Compound  Symmetry  Theory  Phonon-limited resistivity at 300 K [μΩ cm]
ScGa2  Cmcm, orthorhombic  r2SCAN  27
CoNi3Be5  I4mm, tetragonal  PBEsol  11